Computed values

## (1 1 0)-oriented TlLiSe$_{2}$ surface [I$\bar{4}$2d, tetragonal], 8.4-Å-thick slab
LDA results
VBM depth below vacuum: 5.91 eV

## InZnBa$_{2}$, (110) thin film, thickness t ≈ 14 Å
HSE06 results
calculated E$_{gap}$: 0.00 eV

## (10$\bar{1}$0)-oriented IrMg$_{3}$Ca$_{2}$ surface [P6$_{3}$/mmc, hexagonal], 10.2-Å-thick slab
r2SCAN results
average nearest-neighbor distance: 2.935 Å
extent of the slab's atomic coordinates along the surface normal: 8.387 Å
shortest interatomic distance d$_{min}$: 2.765 Å

## Sn$_{2}$Pt$_{7}$Ba$_{3}$ [C2/m, monoclinic], neutral Pt vacancy (6-fold site), supercell size: 36 atoms
r2SCAN results
DOS near E$_{F}$ (about ±0.4 eV): 0.405 states/eV per atom

## GaAl$_{2}$Ni$_{6}$Y$_{6}$ [Immm, orthorhombic]
PET-OMat-S (machine-learned potential) results
transverse elastic wave velocity in the polycrystal: 2.315 km s⁻¹
Debye temperature from elastic constants: 291.3 K

## AlGaFe$_{2}$ [Fm$\bar{3}$m, cubic], neutral Al vacancy, 32-atom supercell, referenced to the pure elements
PBEsol results
defect formation enthalpy ΔH$_{f}$: 2.40 eV

## HgAg$_{2}$I$_{4}$ [P$\bar{4}$2m, tetragonal], Al incorporated on the Hg sublattice, 1 out of 4
r2SCAN results
lattice parameter a: 6.511 Å
unit-cell edge length c: 6.343 Å
average bond length at the dopant site (4 nearest neighbors): 2.577 Å
volumetric strain based on volume per atom: -0.076 %

## (10$\bar{1}$0)-oriented SnRh surface [P6$_{3}$/mmc, hexagonal], 10.1-Å-thick slab
PBEsol results
remark: doubtful
DOS near E$_{F}$ (about ±0.2 eV): 0.314 states/eV per atom

## (1 0 0)-oriented Sn$_{2}$ZnLu surface [P4/nmm, tetragonal], 8.5-Å-thick slab
SevenNet-0 (machine-learned potential) results
γ$_{surf}$: 0.72 J/m2

## Ga8Te5S3 [P3m1], Sb substituting for S (site 2 of 3), 1 in 9
r²SCAN+rVV10 results
remark: doubtful
total magnetic moment per cell: 0.125 Bohr magnetons
max. atomic spin moment m$_{s}$: 0.035 Bohr magnetons

## Mn$_{3}$GeC [I4/mcm, tetragonal]
PBEsol results
remark: doubtful
ΔH$_{f}$: -0.21 eV atom⁻¹

## FeCoNi3 [R3m], (11-20) surface, 4.9 Å film
r2SCAN results
magnetic moment per atom: 1.47 Bohr magnetons per atom

## TaRh2 [Cmmm], (100) surface, 7.8 Å film
BEEF-vdW results
work function: 4.79 eV

## ZnSiO$_{3}$ [Ibam, orthorhombic], Sn incorporated on the Si sublattice, with 12.5% tin
HSE06 results
calculated largest energy gap near the Fermi level: 4.771 eV
calculated energy of the lowest unoccupied state relative to the highest occupied state: 4.771 eV

## Ag$_{3}$Ti$_{3}$S$_{8}$ [R$\bar{3}$m, rhombohedral], neutral Ag vacancy (6-fold site), 28-atom supercell, referenced to the pure elements
r2SCAN results
defect formation enthalpy ΔH$_{f}$: 0.72 eV

## Zn$_{2}$PdTa [P4/mmm, tetragonal], neutral Zn antisite on the Ta site, supercell size: 32 atoms
r2SCAN results
DOS near E$_{F}$ (about ±0.4 eV): 0.443 states/eV per atom

## FeNb$_{2}$B$_{2}$ [P4/mbm, tetragonal]
HISS results
DOS near E$_{F}$ (about ±0.4 eV): 0.204 states/eV per atom
near-E$_{F}$ spin polarization: 0.33 %
max. atomic spin moment m$_{s}$: 2.930 Bohr magnetons

## (11$\bar{2}$0)-oriented CrCuS$_{2}$ surface [R3m, rhombohedral], 5.2-Å-thick slab
SCAN results
magnetic moment per atom: 0.75 Bohr magnetons per atom

## Hf$_{4}$CN$_{3}$ [P4/mmm, tetragonal]
SevenNet-0 (machine-learned potential) results
minimum optical phonon frequency ω$_{min}$ at the Γ point (imaginary modes negative): 69.35 cm-1

## Ti3Cu3O [Fd-3m], Ag substituting for Cu (6-fold site), 1 in 12
LDA results
DOS near E$_{F}$ (about ±0.4 eV): 0.884 states/eV per atom

## L12 Ir$_{3}$V, Mn incorporated on the vanadium sublattice, 1 out of 8
HSE12 results
DOS near E$_{F}$ (about ±0.4 eV): 0.331 states/eV per atom
near-E$_{F}$ spin polarization: 21.36 %
total magnetic moment per cell: 4.737 Bohr magnetons
max. atomic spin moment m$_{s}$: 4.219 Bohr magnetons

## Cu$_{3}$VO$_{6}$ [Cmc2$_{1}$, orthorhombic]
PBEsol+DMFT results
largest persistent d-electron local moment in the paramagnet: 0.818 Bohr magnetons
largest unscreened (instantaneous) d-shell local moment: 0.949 Bohr magnetons

## CaNi2Ga2 [I4/mmm]
MACE-MPA-0 (machine-learned potential) results
incompressibility: 73 GPa

## (1 0 0)-oriented Co$_{3}$FeSc$_{4}$ surface [I4/mmm, tetragonal], 8.7-Å-thick slab
r²SCAN+rVV10 results
remark: doubtful
magnetic moment per atom: 0.39 Bohr magnetons per atom

## HgCd$_{5}$Se$_{6}$ [P31m, trigonal]
Stillinger-Weber (force field) results
mean atomic volume: 27.8 Å3/atom

## In4GaAlN6 [#143], neutral O interstitial, 36-atom simulation cell, with respect to the elemental phases
MACE-MPA-0 (machine-learned potential) results
defect formation enthalpy ΔH$_{f}$: 0.10 eV

## GaMn$_{2}$Ta [P4/mmm, tetragonal], Li incorporated on the Ga sublattice, 1 out of 8
r2SCAN results
lattice parameter a: 4.081 Å
unit-cell edge length c: 3.319 Å
average bond length at the dopant site (14 nearest neighbors): 2.797 Å
volumetric strain based on volume per atom: 0.700 %

## B2 MnNi [Pm$\bar{3}$m, cubic], Cd incorporated on the Mn sublattice, 1 out of 16
r2SCAN results
substitution energy: 0.96 eV

## (0 1 0)-oriented In$_{2}$ScN$_{3}$ surface [Immm, orthorhombic], 11.6-Å-thick slab
r²SCAN+rVV10+SOC results
electron affinity χ: 3.23 eV

## Cr2Al [P-3m1], (10-10) surface, 3.5 Å film
HISS results
remark: doubtful: it includes the strain energy of another functional's geometry
γ$_{surf}$: 3.30 J/m2

## Al$_{7}$Ag$_{3}$Y$_{3}$Ge [Cm, monoclinic], close dopant pair
PET-MAD-S 1.6 (machine-learned potential) results
pairwise interaction energy ΔE$_{int}$ (positive = repulsive): 0.141 eV

## (0001)-oriented Zn$_{6}$CuHf$_{2}$ surface [P$\bar{3}$m1, trigonal], 11.1-Å-thick slab
r2SCAN results
average nearest-neighbor distance: 2.538 Å
extent of the slab's atomic coordinates along the surface normal: 9.315 Å
shortest interatomic distance d$_{min}$: 2.439 Å